DFT results

CuCo2Te4 [I41/amd] by PBEsol → density of states within about 0.4 eV of the Fermi energy 0.424 states/eV per atom
ordered Zr<sub>0.25</sub>Ti<sub>0.75</sub>V<sub>2</sub> [P3m1, trigonal], point defect Mg<sub>Ti</sub> (next to 1 Ti, 12 V and 3 Zr), substitution level 1/9 by r²SCAN+SOC → density of states within about 0.4 eV of the Fermi energy 1.496 states/eV per atom
NbW2Mo5 [I4/mmm], neutral Nb vacancy, 32-atom cell by HSE06 → density of states within about 0.4 eV of the Fermi energy 0.476 states/eV per atom
In<sub>3</sub>Ga<sub>3</sub>N<sub>5</sub>As [Cm, monoclinic] by PBEsol → density of states within about 0.4 eV of the Fermi energy 0.082 states/eV per atom
Ti<sub>3</sub>WZn<sub>2</sub> [P4/mmm, tetragonal], point defect Hg<sub>Zn</sub>, substitution level 1/8 by HSE06 → density of states within about 0.4 eV of the Fermi energy 0.579 states/eV per atom
Li<sub>2</sub>ReO<sub>3</sub> [R-3c, rhombohedral] by HSE06 → density of states within about 0.4 eV of the Fermi energy 0.002 states/eV per atom, max. atomic spin moment m<sub>s</sub> 1.840 μ_B
Hf<sub>2</sub>TaS<sub>4</sub>Se<sub>2</sub> [P3m1, trigonal], point defect Se<sub>Ta</sub> (q = 0), 36-atom supercell by OFR2 → density of states within about 0.4 eV of the Fermi energy 0.238 states/eV per atom
Sc<sub>3</sub>Si<sub>5</sub> [P31m, trigonal], point defect Sc<sub>i</sub> (q = 0), 24-atom supercell by TM (remark: doubtful: the average over energy may be far from the value at the Fermi level itself, and can even change the other way) → density of states within about 0.4 eV of the Fermi energy 0.428 states/eV per atom